First-principles data

PBEsol+D3(BJ) predicts that trigonal Sb₂AlNAs₂ in P-3m1 has a density of states within about 0.2 eV of the Fermi energy of 0.261 states/eV per atom.